First-principles data

Within PBEsol on r2SCAN geometries, dissolved Fe in RuSi (Pm-3m) (rich limits set by the pure elements or spontaneous vacancies, ignoring other compounds) (remark: not checked against measurements) is found to have an activation energy for interstitial diffusion at equilibrium under Ru-rich conditions, referenced to the most stable site of 5.91 eV and an activation energy for interstitial diffusion at equilibrium under Si-rich conditions, referenced to the most stable site of 6.83 eV.
Dissolved Ga in ZrN (Fm-3m) (rich limits set by the pure elements or spontaneous vacancies, ignoring other compounds) was studied in PBEsol on r2SCAN geometries (remark: not checked against measurements), where its activation energy for interstitial diffusion at equilibrium under Zr-rich conditions, referenced to the most stable site equals 7.79 eV and its activation energy for interstitial diffusion at equilibrium under N-rich conditions, referenced to the most stable site equals 9.85 eV.
Dissolved Li in TiSi2 (Cmcm) (rich limits set by the pure elements or spontaneous vacancies, ignoring other compounds) was studied in r2SCAN (remark: not checked against measurements), where its activation energy for interstitial diffusion at equilibrium under Ti-rich conditions, referenced to the most stable site equals 4.88 eV and its activation energy for interstitial diffusion at equilibrium under Si-rich conditions, referenced to the most stable site equals 4.18 eV.
Within r2SCAN, Ta in solid solution in TiB₂ (P6/mmm) (element-rich limits at μi = μi(pure element) or where a vacancy formation energy reaches zero, other compounds neglected) (remark: not checked against measurements; may not be converged with the cell's size; this route is in doubt) is found to have an activation energy for interstitial diffusion at equilibrium under Ti-rich conditions, referenced to the most stable site of 14.52 eV and an activation energy for interstitial diffusion at equilibrium under B-rich conditions, referenced to the most stable site of 17.89 eV.
Within PBEsol on r2SCAN geometries, Mg in solid solution in ZrSi₂ (Cmcm) (element-rich limits at μi = μi(pure element) or where a vacancy formation energy reaches zero, other compounds neglected) (remark: not checked against measurements) is found to have an activation energy for interstitial diffusion at equilibrium under Zr-rich conditions, referenced to the most stable site of 4.94 eV and an activation energy for interstitial diffusion at equilibrium under Si-rich conditions, referenced to the most stable site of 3.94 eV.
Within r2SCAN, Al in solid solution in TiSi (Pnma) (element-rich limits at μi = μi(pure element) or where a vacancy formation energy reaches zero, other compounds neglected) (remark: not checked against measurements) is found to have an activation energy for interstitial diffusion at equilibrium under Ti-rich conditions, referenced to the most stable site of 7.28 eV and an activation energy for interstitial diffusion at equilibrium under Si-rich conditions, referenced to the most stable site of 5.67 eV.
Dissolved Ag in HfB2 (P6/mmm) (rich limits set by the pure elements or spontaneous vacancies, ignoring other compounds) was studied in RPBE on r2SCAN geometries (remark: not checked against measurements; may not be converged with the cell's size; this route is in doubt), where its activation energy for interstitial diffusion at equilibrium under Hf-rich conditions, referenced to the most stable site equals 9.95 eV and its activation energy for interstitial diffusion at equilibrium under B-rich conditions, referenced to the most stable site equals 11.57 eV.
V in solid solution in CoSi₂ (Fm3̄m) (element-rich limits at μi = μi(pure element) or where a vacancy formation energy reaches zero, other compounds neglected) was studied in PBEsol on r2SCAN geometries (remark: not checked against measurements), where its activation energy for interstitial diffusion at equilibrium under Co-rich conditions, referenced to the most stable site equals 3.28 eV and its activation energy for interstitial diffusion at equilibrium under Si-rich conditions, referenced to the most stable site equals 3.28 eV.
Within r2SCAN, Zn in solid solution in TaN (P6̄m2) (element-rich limits at μi = μi(pure element) or where a vacancy formation energy reaches zero, other compounds neglected) (remark: not checked against measurements) is found to have an activation energy for interstitial diffusion at equilibrium under Ta-rich conditions, referenced to the most stable site of 8.42 eV and an activation energy for interstitial diffusion at equilibrium under N-rich conditions, referenced to the most stable site of 11.07 eV.